First-principles data

Calculations on Ag₄Li₄O₃S in Imm2 with PBE yield a mean interatomic distance between sulfur and its 6 nearest neighbouring atoms of 2.397 Å.